tetragonal Au5Zn4Ge in P4/mmm was studied in vdW-DF2, where its density of states within about 0.4 eV of the Fermi level equals 0.262 states/eV per atom.
Within DFT-r2SCAN, neutral boron at an interstitial site (B_{i}) in monoclinic Pt2Cu3Al4 in P2/m (36-site supercell) is found to have a density of states within about 0.4 eV of the Fermi level of 0.333 states/eV per atom.